PBE predicts that wurtzite Si0.5Ge0.5 (space group P63mc) (+1% [1-100] uniaxial strain) has a lattice parameter a of 3.971 angstrom, a length of lattice vector c of 6.502 angstrom, a calculated density of 3.790 g/cc, an average nearest-neighbor distance ⟨d_NN⟩ of 2.423 angstrom, a shortest center-to-vertex distance in the Si coordination polyhedron of 2.423 angstrom and a longest center-to-vertex distance in the Si coordination polyhedron of 2.438 angstrom. r²SCAN predicts that AlHf2N3Ti2 (space group P63/mmc) (-2% isotropic strain within the (0001) plane) has a lattice parameter a of 3.039 angstrom, a length of lattice vector c of 24.31 angstrom, a calculated density of 8.912 g/cc, an average nearest-neighbor distance ⟨d_NN⟩ of 2.231 angstrom, a shortest center-to-vertex distance in the Hf coordination polyhedron of 2.192 angstrom and a longest center-to-vertex distance in the Hf coordination polyhedron of 2.239 angstrom.